transition-state theory on optB88-vdW//r2SCAN+rVV10 run on bare Ru(0001), reaction HfCl4 → HfCl4* (between the inhibitors) at a full inhibitor layer of (dimethylamino)dimethyl(octyl)silane (bound by SiMe2(nOct)(NMe2) → SiC12H28N* + ½ H2; 1.9 per nm²), less one molecule per cell,, 1.57 nm² cell, gas at 10 Pa (remark: not checked against measurements; from a constrained structure, not a true saddle; the inhibitors move aside, over an unknown barrier; the reference layer relaxed to a lower form; the top may be a constrained point on the way into the layer; with estimated vibrations) finished: lg(k_rev/s⁻¹), T = 250 °C = -5.0, log10 of the reactive sticking coefficient at 250 °C = 0.0
transition-state theory on rev-vdW-DF2//r2SCAN+rVV10 run on a-HfO2 with a surface OH coverage of 6.7 per nm², reaction C6H15OSi* + H2O → C6H16OSi + OH* at a full inhibitor layer of butyl(dimethylamino)dimethylsilane (bound by SiMe2(nBu)(NMe2) + H* → SiC6H15* + C2H7N; 2.5 per nm²), 1.19 nm² cell, gas at 10 Pa (remark: r2SCAN+rVV10 missed its lab check on layers' densities and losses; crowded by its periodic images; one patch of a glass that a learned potential made; other bonds change too) finished: lg(k_rev/s⁻¹), T = 250 °C = 12.0